Calculated properties

Crystal; Space group; Case; lab value; Method; Result
Li3Ca2PN4; P2_1; gap: HSE06, wavelength: 589, thickness: 500; -; DFT (r2SCAN); calculated Kane energy at the minimum direct band gap 1.23 eV
ScRhGe; P-62m; -; -; DFT (r2SCAN); bulk modulus K 143 GPa
Sr2In2S3; I2_13; -; -; hybrid DFT (HSE06); calculated Eg 0.4 eV
InAlO2; R-3m; -; -; r2SCANh; magnetization M 0.0 μB per atom
CuBTe2; I-42d; -; -; the study of doping limits (r2SCAN+rVV10, against HSE06's band edges); "Fermi-level limit for hole doping, measured upward from the top of the valence band -1.02 eV; n-type doping limit below the CBM 1.50 eV"
A-site-ordered perovskite NaCu3Ru4O12; -; -; -; DFT (r2SCAN); magnetization M 0.3 μB per atom
MnIn18Ga17As35Se; Pm; -; -; r2SCAN+rVV10; formation energy from the elements -0.4 eV/atom
GaAl(BO3)2; R-3; neutral O vacancy, O-rich; -; r2SCANh; defect formation enthalpy ΔHf 6.7 eV
rock-salt GeSe; Fm-3m; -; -; DFT-PBEsol; magnetization M 0.0 μB per atom
C54 TiSi2; Fddd; -; formation enthalpy -42.9 kcal/mol (298 K); DFT (r2SCAN); formation energy from the elements -0.5 eV/atom
Ba2La2Cu5Au; P-3m1; compare: mixture; -; RPBE; "RPBE equilibrium volume 28.77 A^3/atom; RPBE enthalpy of formation ΔHf at 0 K -0.287 eV/atom"
CaAg2GeSe4; I-42m; -; -; DFT (r2SCAN); "shear modulus 8 GPa; Young's modulus 23 GPa"